## TlSeO2F (P21/m, monoclinic)
hybrid DFT (HSE06) results
length of lattice vector a: 4.619 Å
lattice parameter b: 6.336 Å
unit cell dimension c: 7.645 Å
D_calc: 5.159 g cm⁻³
average nearest-neighbor distance: 1.944 Å
angle β between the conventional lattice vectors a and c: 105.8 deg

## In5GaTe4Se2 (P3m1)
DFT (r2SCAN) results
length of lattice vector a: 4.286 Å
unit cell dimension c: 21.02 Å

## Mg3MnO4 (Cmmm, orthorhombic), Al atom occupying a Mn lattice site, 1 in 8
DFT (r2SCAN) results
length of lattice vector a: 6.052 Å
lattice parameter b: 8.530 Å
unit cell dimension c: 3.008 Å
mean dopant–neighbour distance over the 6 closest atoms: 1.977 Å
ΔV/V (per-atom volumes): -0.035 %

## BaTeI (C2/m)
DFT (r2SCAN) results
length of lattice vector a: 8.323 Å
lattice parameter b: 16.30 Å
unit cell dimension c: 4.910 Å